{"compound": "SrAl2TiO6", "space_group": "#121", "method": "DFT (LDA)", "mean electron mass [m_e]": 1.26}
{"compound": "PbSrZr2O6", "space_group": "#123", "system": "cell parameters taken from PbSrTi2O6", "method": "DFT-PBE", "remark": "doubtful", "mean electron mass [m_e]": 0.90}
{"compound": "ScInAlN3", "space_group": "#156", "system": "-0.75% strain applied along the [11-20] axis", "method": "DFT-PBEsol", "remark": "doubtful", "mean electron mass [m_e]": 0.59}
{"compound": "GeSiO4", "space_group": "C2", "method": "DFT-PBEsol", "mean electron mass [m_e]": 0.76}
{"compound": "pyrite-type MgTe2", "system": "(111) in-plane biaxial strain of -1.5%", "method": "DFT (LDA)", "mean electron mass [m_e]": 0.38}
{"compound": "α-WO3", "space_group": "#129", "system": "(001) in-plane biaxial strain of +0.75%", "method": "DFT (LDA)", "remark": "doubtful", "mean electron mass [m_e]": 0.23, "measured": "unstrained WO3 (P21/c): electron mass = 0.9 m_e (298 K, approximate value)"}
{"compound": "HfSnGe4Si2O16", "space_group": "C2/m", "system": "+4.5% shear strain between [001] and [010]", "method": "mBJ", "mean electron mass [m_e]": 0.38}
{"compound": "LuInTa2O8", "space_group": "#3", "system": "(001) in-plane biaxial strain of +3%", "method": "rSCAN", "mean electron mass [m_e]": 2.03}
{"compound": "Cs2SiF6", "space_group": "#225", "method": "DFT-PBEsol", "mean electron mass [m_e]": 0.50}
{"compound": "Zn2InAl3O8", "space_group": "#8", "system": "(100) in-plane biaxial strain of -3%", "method": "PBE+D3(BJ)", "mean electron mass [m_e]": 0.30}
{"compound": "InP2N3", "space_group": "#8", "method": "DFT-PBEsol", "mean electron mass [m_e]": 0.27}
{"compound": "Pb3LaTa3O12", "space_group": "#160", "system": "+1% strain applied along the [0001] axis", "method": "DFT-PBEsol", "remark": "doubtful: the result may have an error that comes from the set-up or the analysis", "mean electron mass [m_e]": 0.77}
{"compound": "SrPbSn2O6", "space_group": "#123", "method": "DFT-PBE", "mean electron mass [m_e]": 0.21}
{"compound": "Sn3SiC4", "space_group": "#215", "system": "(001) in-plane biaxial strain of +1%", "method": "MS2", "remark": "doubtful: the k-points may have missed a band edge, or a crossing of bands", "mean electron mass [m_e]": 0.38}
{"compound": "ScAlO3", "space_group": "#221", "method": "DFT-PBEsol", "mean electron mass [m_e]": 0.59}
{"compound": "CdZn3Te4", "space_group": "#156", "system": "(0001) in-plane biaxial strain of -2.4%", "method": "DFT-r2SCAN", "mean electron mass [m_e]": 0.12}